nickel monosilicide (NiSi) (Pnma), free-standing (010) nanofilm (thickness 1.17 nm), thickness 7 ML, temperature 300 K, current direction [100] / RPBE on rescaled r2SCAN geometries (remark: not checked against measurements) / width-normalised ballistic conductance for a chemical potential shift of -0.2 eV 8.86 G₀/nm / width-normalised ballistic conductance for a chemical potential shift of -0.1 eV 9.21 G₀/nm / width-normalised ballistic conductance for a chemical potential shift of +0.1 eV 9.20 G₀/nm / width-normalised ballistic conductance for a chemical potential shift of +0.2 eV 8.76 G₀/nm
Sn–O bond cleavage in Sn(OH)2F-OSn(OH)3 (a cluster model of SnO2) by HF together with H3O⁺ in aqueous solution, via initial addition of the incoming ligand to the metal, 1 M etchant as a preformed complex, 3 added explicit waters / ωB97M-V/C-PCM//B3LYP-D4 (remark: this method missed its lab check; the change with temperature is unreliable; the metal has fewer neighbors than in many solids, so may react far more easily than its film; the metal may hold too few waters; ωB97M-V's barriers on metals are below measured ones; forms with a further bridge, which can be much lower, were left out) / common logarithm of the transition-state theory (TST) rate per bond per second with 1 molar pre-associated etchant at 80 °C 1.2
oxygen interstitial (O_i) in amorphous Ga-Zn oxide with Ga:Zn = 1:5, site where the 0 charge state forms a peroxide anion, each O coordinated to two Zn, at 1.93 and 2.08 Å for one O and 1.94 and 1.98 Å for the other / HSE06 (relaxed in HSE06) (remark: a learned potential made the glass; not checked against measurements, and a related check on crystals missed; one site in one model; includes a lasting rearrangement of the glass) / (−2/0) level relative to the valence band maximum 1.32 eV
SiO2-on-Si3N4 structure, N atom (bonded to 3 Si at 1.70 to 1.74 Å; 1.1 Å into the amorphous SiO2 from the interface) in a stack / PBEsol ΔSCF on HSE06 geometries (remark: atoms' shifts narrowly missed their lab check; one small model of the interface; includes this model's interface dipole) / N 1s binding energy shift relative to the average inside the amorphous Si3N4 0.25 eV / initial-state contribution to the N 1s core-level shift relative to the mean line inside the amorphous Si3N4 -0.17 eV / screening contribution to the N 1s binding energy shift relative to the average in the amorphous Si3N4 interior 0.42 eV
SiCl2 on trimethylsilylated α-cristobalite SiO2(101) (2.4 OSiMe3 and 2.4 OH per nm²), coverage 0.61 per nm², reacted: SiCH3Cl2 (with CH3 from the surface, on Si) / HSE06-D3//r2SCAN+rVV10 (remark: not checked against measurements; one of several forms of this termination; other products may be lower) / reactive adsorption energy relative to the gas-phase molecule (negative = exothermic) -2.04 eV
amorphous indium gallium zinc oxide with an atomic ratio of In:Ga:Zn = 3:1:2, O atom (neighbours Ga at 1.84 Å (which has 4 O), Zn at 1.95 Å (5 O), Zn at 2.04 Å (4 O), In at 2.15 Å (6 O)), defect-free cell from quench 2, reconstructed into a lower-energy geometry, 1 eV spectral smearing, energy scale anchored to the experimental peak of ZnO / LAK with a full core hole on r2SCAN geometries (remark: such values missed their lab check; a learned potential made the glass) / oxygen K-edge XAS onset (0.25 Mb cross-section threshold) 532.59 eV / E_centroid (O K-edge XAS, 528–548 eV) 539.01 eV / position of the 1st of 3 absorption peaks at the O K edge 534.8 eV / O K-edge absorption peak energy (2nd of 3 peaks) 539.0 eV / position of the 3rd of 3 oxygen K-edge X-ray absorption peaks 544.4 eV
4H-silicon carbide, hafnium at the carbon position (HfC), 4H, C h-site, q = 0, off-site relaxed Hf, akin to an interstitial plus adjacent vacancy, n_def = 1 × 10^20 cm^-3, directional average / r2SCAN + T-matrix and Boltzmann transport (remark: this method missed its lab check) / thermal conductivity (lattice part, 200 K) 133 W/(m K) / thermal conductivity (lattice part, 400 K) 81.6 W/(m K) / thermal conductivity (lattice part, 600 K) 63.2 W/(m K)
gas-phase DEA pathway of Sc(NCO)3 with Sc(NCO)2⁻ as the ionic fragment and NCO as the neutral fragment / PBE0-D3(BJ)//ωB97X-D3(BJ) (remark: not checked against measurements) / thermodynamic threshold (T = 0 K) 3.74 eV